DFT results

[r²SCAN+U] trirutile-type Li2MoF6 in P42/mnm (remark: the magnetic order is undecided): highest magnetic moment on any atom = 1.11 Bohr magnetons, spontaneous magnetization = 0.23 T, energy of the lowest non-ferromagnetic order relative to the ferromagnetic state = 0.0 meV per magnetic atom
[r2SCAN meta-GGA] Sc2In in P63/mmc: calculated bandgap energy = 0.00 eV
[r2SCAN meta-GGA] Pr2C2Te in C2/c: G-modulus = 19 GPa, Young's modulus of elasticity = 52 GPa
[HSE06 hybrid DFT] HgAl2Sb2O7 in R32: calculated bandgap energy = 3.73 eV